HSE06 gives KCuS (#194) a calculated band gap of 1.73 eV.